Calculated properties

## amorphous InGaZnO4 with a surface OH density of 6.9 nm⁻², band of the bend of OH bonded to two Zn (mixed with the bend of OH bonded to Ga; the higher in wavenumber of 2 such; one mode per cell) at the reacting site after the step O-HfCl3* + H2O → O-HfCl2(OH)* + HCl (earlier: HfCl4 binds at O-H and loses Cl as HCl), cell covering 1.2 square nanometres
r²SCAN+rVV10 results
remark: one small patch, and a learned potential made the glass; other bonds also changed, which the equation doesn't show; the product may have lower forms
relative contribution of the named vibration to the band: 61 %

## hydroxylated α-Al2O3(0001) with a bridging OH density of 15.3 nm⁻², band of the bend of OH bonded to two Al (the 2nd highest in wavenumber of 3 such; one mode per cell) at the reacting site after the step O-H* + SiPh(OMe)3 → O-SiPh(OMe)2* + MeOH, cell covering 1.4 square nanometres
r²SCAN+rVV10 results
remark: the product may have lower forms
relative contribution of the named vibration to the band: 79 %

## (101) surface of α-cristobalite SiO2 with 4.9 Q³ silanols/nm², band of the torsion of OH bonded to Si (mixed with the Hf-C stretch of CH3 bonded to Hf; one mode per cell) at the reacting site after the step O-H* + Hf(MeCp)2Me(OMe) → O-Hf(MeCp)2Me* + MeOH, cell covering 1.6 square nanometres
r²SCAN+rVV10 results
remark: the product may have lower forms
relative contribution of the named vibration to the band: 56 %

## amorphous HfO2 with 6.7 OH per nm², band of the bend of OH bonded to Hf (mixed with the Hf-O stretch of OH bonded to Hf; bend of OH bonded to two Hf; one mode per cell) at the reacting site before the step O-H* + SiMe3(NMe2) → O-SiMe3* + HNMe2, 1.2 nm² cell
r²SCAN+rVV10 results
remark: one small patch, and a learned potential made the glass; less sure, as it couples to atoms that were held
relative contribution of the named vibration to the band: 39 %